Nb$_5$Ti (No. 12) | r²SCAN | computed energy gap: 0.00 eV